First-principles data

Within PBEsol on r2SCAN+rVV10 geometries, a polar o-phase (Pca21) HfO2 (001) film with 6 layers of metal ions and vacuum on both sides (polar c axis, 1×2 cell, 2 OH⁻ on the P+ face and 2 H⁺ on the P− face, 2 Al_Hf + 1 V_O per 52 Å² cell, Al in the outermost cation layer of the P+ face) (remark: not checked against measurements; includes a lasting rearrangement of the host) is found to have a reaction energy for Al doping from corundum with monoclinic HfO2 as the by-product of 0.251 eV per Al. the gas-phase DEA channel YCl3(PH3) + e⁻ → YCl2(PH3)⁻ (as loosely bound fragments) + Cl was studied in PBE0-D3(BJ)//ωB97X-D3(BJ) (remark: not checked against measurements; a ground state's spin is unsure), where its thermochemical threshold Eth(0 K) equals 4.63 eV. Within transition-state theory on r2SCAN+rVV10, the reaction Al-N + H2 → Al-H + H-N of one molecule with one Al-N bond in AlN in the amorphous state (single 2.04 Å bond chosen for low ETS, 4 N around the attacked Al and 4 Al around the leaving N, whose other bonds make 87°, 114° and 116° with this one) (remark: not checked against measurements; a learned potential made the glass; the search is unsure in glasses with a metal; no tunnelling or back reaction) is found to have a log10(k/s⁻¹) at 400 °C, with the molecule already next to the bond of 9.7, a common logarithm of the rate per bond in s⁻¹ at sorption equilibrium with 1 bar of gas at 400 °C of 0.3, a log10(k/s⁻¹) at 900 °C, with the molecule already next to the bond of 10.7 and a common logarithm of the rate per bond in s⁻¹ at sorption equilibrium with 1 bar of gas at 900 °C of 3.0. Ga-substituted Al0.75Sc0.25N in the rocksalt structure (Ga cation-site fraction 25%) (fully relaxed Al24Sc12Ga12N48 supercell, one special quasi-random structure) was studied in HSE06 on r2SCAN+rVV10 geometries (remark: not checked against measurements), where its valence band top measured from that of the wurtzite phase, using anion alignment equals 0.85 eV and its conduction band minimum relative to that of the wurtzite phase, anion-aligned equals -0.51 eV. Within rev-vdW-DF2, the (CH3)3CN adlayer on the Si-terminated (10-11) surface of hexagonal MoSi2 (1.78 nm² of surface per periodic cell) (remark: the surface itself rearranges; may be far too high, as forms that rebuild the surface were set aside) is found to have a work function for an areal density of 4.5 adsorbates per nm² of 3.18 eV and a q_Bader per adsorbate (average, 4.5 nm⁻²) of -1.47 e. Within RPBE//r2SCAN+rVV10, the reaction N-H* + N-GaMe2* → (N)2GaMe* + CH4 (later ligand exchange; following N-H* + GaMe3 → N-GaMe2* + CH4; the grafted Ga is bonded to one N and one NH2 of the surface) on GaN(10-10) with Ga-NH2 and N-H surface groups, one on each top Ga and N atom (cell cross-section 0.99 nm² parallel to the surface) (remark: r2SCAN+rVV10 missed its lab check on barriers; a lower path may exist) is found to have a forward activation energy of 1.74 eV. Within transition-state theory on r2SCAN+rVV10, the reaction O-H* + MoCp2H2 → O-MoH(C5H5)2* + H2 (MoCp2H2 = bis(cyclopentadienyl)dihydridomolybdenum) on amorphous SiO2 with 4.1 OH/nm² (surface cell area 1.45 nm², p = 10 Pa) (remark: this method missed its lab check on sticking probabilities; a higher saddle may lie on the way; one patch of a glass that a learned potential made; the reference surface relaxed to a lower form; the slab has a lower form; the surface rearranged as it relaxed) is found to have a common logarithm of the rate coefficient for the reverse process (per second) at 250 °C of -0.3 and a log10 of the reactive sticking coefficient at 250 °C of -6.9. Al(acac) adsorbed on Ru(0001) (acac: acetylacetonate) was studied in rev-vdW-DF2, where its minimum adsorbate–surface Al–Ru distance equals 2.48 angstrom, its minimum adsorbate–surface C–Ru distance equals 2.23 angstrom, its minimum adsorbate–surface O–Ru distance equals 2.15 angstrom, its d_max(C-C) within the adsorbate equals 1.51 angstrom, its maximum Al–O bond distance in the adsorbate equals 1.84 angstrom and its maximum C–O bond distance in the adsorbate equals 1.44 angstrom. Within DD-RSH-CAM, a Ge dopant on a Hf site (Ge_Hf) in 1T-hafnium disulfide (remark: a charge may not be stable) is found to have a zero-phonon line (ZPL) for hole capture at q = -1 of 1.36 eV, a Franck-Condon shift dFC for capture of a hole by a center of charge -1 of 0.39 eV, an avg. phonon energy (h⁺ capture at q = -1) of 35 meV, a lower bound on the Huang–Rhys factor S for hole capture in charge state -1 of 11.1, a classical activation energy for non-radiative capture of a hole by the defect with charge -1 of 0.61 eV and a luminescence band maximum for radiative capture of a hole by the defect with charge -1 of 0.97 eV. Zr_Mo+V_S defect complex in free-standing 2H-MoS2 single layer was studied in HSE06 (remark: a lower bound, as the guest's own compounds aren't counted; not checked against measurements), where its neutral defect formation energy under Mo-rich conditions, with μ_Zr referenced to hcp Zr equals 0.85 eV and its neutral defect formation energy under S-rich conditions, with μ_Zr referenced to hcp Zr equals -0.61 eV. Within HSE06 on r2SCAN geometries, an O atom (bonded to 2 Ga and 1 Zn; 3.63 Å from the defect) at an O vacancy holding two H (charge +2; as one H on metal and a hydroxyl; the missing O was bonded to 1 In and 2 Ga; nearest metals Ga at 1.6 Å, Ga at 2.0 Å, In at 2.6 Å, Ga at 3.2 Å and Ga at 3.3 Å) in amorphous In-Ga-Zn oxide (In:Ga:Zn = 1:4:1) (remark: such values missed their lab check; a learned potential made the glass) is found to have a ¹⁷O C_Q of 5.45 MHz. Within PBEsol ΔSCF on r2SCAN+rVV10 geometries, an N atom (in C6H19AlN3; bonded to H, 2 C and Al; donating an H bond to O) of reacted Al(NMe2)3 (turned into C6H19AlN3 (with H from the slab, on Al and O)) on amorphous Al2O3 with 7.2 OH per nm² (coverage 0.90 per nm²) (remark: its lab check passed, but had no case like this; one small patch, and a learned potential made the glass; the surface is metastable, as it has a lower form; other products may be lower) is found to have a N 1s core ionization energy (relative to the vacuum level of the surface with no adsorbate, calibrated using one experimental peak) of 405.95 eV.